Bi$_{2}$Hg$_{4}$TaO$_{4}$F$_{4}$ in P$\bar{1}$, wavelength: 633, thickness: 10
functional: r2SCAN+rVV10
CIE a*: 0.00
CIELAB yellow-blue coordinate b*: 10
C* (CIE L*C*h): 10
solar absorptance α$_{s}$ (flat surface): 47 %
T$_{vis}$ (daylight, 10 nm thick film): 77 %
photon-energy span of the hyperbolic band: 1.26 eV